Computed values

| formula | symmetry | system | theory | remark | result |
|---|---|---|---|---|---|
| the gas-phase oxidative addition NbHCp2 + SiH4 → NbH2(SiH3)Cp2 | - | - | PW6B95-D3(BJ) on a saddle from the learned potential OrbMol-v2 | not checked against measurements; DFT didn't confirm this saddle | transition-state electronic energy relative to the separated reactants, triplet path, step 1 of 2 90.4 kJ mol⁻¹; transition-state electronic energy relative to the separated reactants, triplet path, step 2 of 2 106.3 kJ mol⁻¹ |
| the reaction Ru(MeCp)2* → Ru(MeCp)* + (MeCp)* on Ru(0001) precovered with 1.3 (MeCp) per nm² | - | 1.59 nm² cell | r²SCAN+rVV10//rev-vdW-DF2 | the same calculation in rev-vdW-DF2 missed its lab check on clean surfaces' barriers; DFT didn't follow the whole path | activation energy (Ea) relative to the adsorbed reactant state 1.55 eV; transition-state energy relative to the gas-phase reactant 0.25 eV |
| SiO2 on strained Si0.75Ge0.25(001) lattice-matched in plane to Si | - | Si atom (bonded to 2 Si at 2.34 to 2.36 Å and 1 Ge at 2.49 Å; 2.1 Å from the defect's centre; 7.8 Å into the Si0.75Ge0.25 from the interface) at a Si vacancy (charge -1; spin moment 1 μB; 8.9 Å into the Si0.75Ge0.25 from the interface) in a stack | PBEsol ΔSCF on HSE06 geometries | atoms' shifts narrowly missed their lab check; one small model of the interface; the alloy is an ordered stand-in; the mean of any spin-split line; the frozen core made Si's shifts 12% too large in test molecules | Si 2p BE shift (reference: mean line position inside defect-free Si0.75Ge0.25) -0.55 eV |
| clean wurtzite ZnO(10-10) | - | F atom (bonded to 2 Zn of the surface) of reacted HF (split into F (on Zn) and H (on O)), surface coverage 0.75 nm⁻² | r²SCAN ΔSCF on r²SCAN+rVV10 geometries | its lab check passed, but had no case like this; other products may be lower | F 1s binding energy (referenced to the vacuum level of the adsorbate-free surface, calibrated to one measured line) 688.88 eV |
| bare TiN(100) | - | O atom (bonded to C and Si, and to Ti of the surface; O-C 1.43 Å, O-Si 1.70 Å, O-surface Ti 2.21 Å) of intact adsorbed Si(OEt)4, coverage 0.86 per nm² | r²SCAN ΔSCF on r²SCAN+rVV10 geometries | not checked against measurements; the hole is probably overscreened in this small cell | core-level O 1s binding-energy shift (relative to O bonded to C and Si in gaseous Si(OEt)4, after adding the adsorbate-free surface's work function) -1.34 eV; final-state (screening) part of the O 1s shift (relative to O bonded to C and Si in gaseous Si(OEt)4, after adding the adsorbate-free surface's work function) -2.04 eV |
| reaction NiCl2* → NiCl* + Cl* on Ni-terminated δ-Ni2Si(100) (axes b < a < c) precovered with 5.7 Cl per nm² | - | surface cell area 1.05 nm² | harmonic transition-state theory on r²SCAN+rVV10//rev-vdW-DF2 | the same calculation in rev-vdW-DF2 missed its lab check on clean surfaces' barriers; an adsorbed state may be short-lived; the saddle has no imaginary mode on a rigid slab | log10 of the backward rate constant in site⁻¹ s⁻¹ at 300 °C and unit coverages 4.7 |
| silanol-terminated SiO2 (α-cristobalite, (101) face) with 4.9 single ≡Si–OH sites per nm² | - | I atom (in I2Sb; bonded to Sb; one of 2 alike) of the adsorbed product of the step O-H* + SbI3 → O-SbI2* + HI, surface coverage 0.61 nm⁻² | HSE06 ΔSCF on r²SCAN+rVV10 geometries | its lab check passed, but had no case like this; the product may have lower forms; less sure, as electrons probably drifted into a level that the hole pulls down | I 3d5/2 binding energy (referenced to the vacuum level of the adsorbate-free surface, calibrated to one measured line) 625.44 eV |
| third transition state in the aqueous cleavage of the Ti-O bond of Ti(OSiH3)2(OH)-OSiH3 (a cluster model of a silicate of Ti) by H2O2 (keeping its O-O bond) | - | 3 further explicit waters, etchant at 1 mol/L, a path on which the metal first binds the new group; at this point: 2 H transfers | ωB97M-V/SMD//B3LYP-D4 | - | Wiberg bond index (WBI) for the Ti-O bond to the departing group 0.90; IAO charge on the central Ti atom 1.47 e; IAO partial charge of the leaving oxygen atom -0.89 e |
| the reactant complex of the gas-phase ligand exchange Nb(C2H5)F4 + Zn(C2H5)2 → Nb(C2H5)2F3 + Zn(C2H5)F | - | singlet | r²SCAN-D4//ωB97X-D3(BJ) | not checked against measurements | enthalpy at 298 K with respect to the infinitely separated reactants -21.7 kJ mol⁻¹ |
| wurtzite gallium(III) nitride | P6_3mc | Ga-site In complexed with Ga-site Mg, charge -1, atom: In with 4 N at 2.08 to 2.13 Å, part of the defect | r2SCAN | - | ground-state Bader charge of In 1.53 e |
| a-Ga-Zn-O (cation ratio Ga:Zn = 1:1) | - | Ga atom (neighbours O at 1.81, 1.87 and 1.87 Å; H at 1.59 Å; nearest metal Zn at 2.93 Å; 1.59 Å from the defect) at an O vacancy holding one H (charge -1; as H on metal; the missing O was bonded to 2 Ga and 1 Zn; nearest metals Ga at 1.8 Å, Ga at 1.8 Å, Zn at 2.4 Å, Zn at 3.0 Å and Zn at 3.3 Å) | r2SCAN | not checked against measurements; a learned potential made the glass; metals trap two of the electrons; without the cell's charged background, about 0.2 eV higher per unit of positive charge; with the core hole its sign may differ | Ga 1s XPS binding energy shift (initial-state approximation) referenced to the mean of all Ga sites in the defect-free film -0.33 eV; defect-induced initial-state shift in the Ga 1s binding energy of the same atom 0.01 eV |
| the gas-phase reaction HfCp2Cl2 + cyclo[OSiH2OSiH2] → Hf(OSiH2OSiH2(cyclo[CHCHCHCHCH]))CpCl2 | - | second reactant: a molecular model of a siloxane ring of two Si; surface modeled: silica | r²SCAN-D4//ωB97X-D3(BJ) | not checked against measurements | H(products) − H(reactants) at 298 K -80.5 kJ mol⁻¹ |